Simulation summary

revPBE run on ZnSO4·7H2O [#19] finished: elastic constant C33 = 19.5 GPa, elastic constant C44 = 8.0 GPa, elastic constant C66 = 14.0 GPa
OFR2 run on pyrite-type nickel disulphide [#205] finished: elastic constant C33 = 188 GPa, elastic constant C44 = 64.1 GPa, elastic constant C66 = 64.1 GPa
r2SCAN+D4 run on Cs2Hg3I8 [#8] finished: energy of formation = -0.8 eV per atom
PBE+D3 run on CdMg3 [#194] finished: energy of formation = -0.1 eV per atom [expt.: formation enthalpy -22 kJ/mol for CdMg3, or -0.058 eV/atom (D019)]